Formula, Case, Method, Remark, Electronic reaction energy [eV], Reaction free energy with each gas at 1 bar (200 °C) [eV], Reaction free energy with each gas at 1 bar (300 °C) [eV], Reaction free energy with each gas at 1 bar (400 °C) [eV]
reaction 7 Al(CH3CH(CH2)CH3)3(g) + RuF5(g) → RuAl2(s) + 5 Al(CH3CH(CH2)CH3)2F(g) + 11 CH3C(CH2)CH3(g) + 11/2 H2(g), -, rev-vdW-DF2, "this method missed its lab check, putting depositions too far uphill", -5.87, -17.11, -19.13, -21.15
reaction RhCp(CO)2(g) + 11/8 O2(g) → Rh(s) + 3/4 CpH(g) + 5/4 CO2(g) + 2 CO(g) + 1/4 H2O(g), -, optB88-vdW//rev-vdW-DF2, "this method missed its lab check, putting depositions too far uphill", -4.45, -5.74, -5.99, -6.24
reaction 1/2 [Cu(Me-amd)]2(g) + 1/2 chd(g) → Cu(s) + HMe-amd(g) + 1/2 C6H6(g), "HMe-amd: N,N'-dimethylacetamidine, Me-amd: N,N'-dimethylacetamidinate, chd: 1,3-cyclohexadiene", r2SCAN+rVV10//rev-vdW-DF2, "this method missed its lab check, putting depositions too far uphill", -0.94, -1.37, -1.46, -1.55
reaction Co(acac)2(g) + 2 SiH3CH3(g) → CoSi2(s) + 2 CH3CCH(g) + C2H4(g) + 2 HCHO(g) + 2 CO(g) + 5 H2(g), acac: acetylacetonate, rev-vdW-DF2, "this method missed its lab check, putting depositions too far uphill", 8.54, 1.42, 0.15, -1.12